Simulation summary

kesterite Ag2ZnGeS4 (I-4) was studied in DD-RSH-CAM with spin-orbit coupling, where its calculated excess of the least direct gap over the band gap by DD-RSH-CAM equals 0.00 eV.
rhombohedral Cu₃ScSe₃ (R-3, rhombohedral) was studied in DD-RSH-CAM with spin-orbit coupling, where its calculated excess of the least direct gap over the band gap by DD-RSH-CAM equals 0.22 eV.
Within DD-RSH-CAM with spin-orbit coupling, Lu2(CN2)3 (R32) is found to have a calculated excess of the least direct gap over the band gap by DD-RSH-CAM of 0.08 eV.
Within DD-RSH-CAM with spin-orbit coupling, orthorhombic BaLaGaO₄ (P2₁2₁2₁, orthorhombic) is found to have a calculated excess of the least direct gap over the band gap by DD-RSH-CAM of 0.01 eV.
monoclinic Cs₂SiSe₄ (C2/m, monoclinic) was studied in DD-RSH-CAM with spin-orbit coupling, where its calculated excess of the least direct gap over the band gap by DD-RSH-CAM equals 0.04 eV.
Ca4Al2Si2O11 (C2) was studied in DD-RSH-CAM, where its calculated excess of the least direct gap over the band gap by DD-RSH-CAM equals 0.00 eV.
orthorhombic barium perchlorate (Fddd, orthorhombic) was studied in DD-RSH-CAM with spin-orbit coupling, where its calculated excess of the least direct gap over the band gap by DD-RSH-CAM equals 0.00 eV.
orthorhombic PbGa₂O₄ (Ama2, orthorhombic) was studied in DD-RSH-CAM with spin-orbit coupling, where its calculated excess of the least direct gap over the band gap by DD-RSH-CAM equals 0.06 eV.
tetragonal MgCdZn₂Se₄ (I-4, tetragonal) was studied in DD-RSH-CAM with spin-orbit coupling, where its calculated excess of the least direct gap over the band gap by DD-RSH-CAM equals 0.00 eV.
Within DD-RSH-CAM with spin-orbit coupling, sulvanite copper niobium sulfide (P-43m, cubic) is found to have a calculated excess of the least direct gap over the band gap by DD-RSH-CAM of 0.55 eV.
geikielite (magnesium metatitanate) was studied in DD-RSH-CAM, where its calculated excess of the least direct gap over the band gap by DD-RSH-CAM equals 0.01 eV.
orthorhombic K₂PdTe₂ (Immm, orthorhombic) was studied in DD-RSH-CAM with spin-orbit coupling, where its calculated excess of the least direct gap over the band gap by DD-RSH-CAM equals 1.18 eV.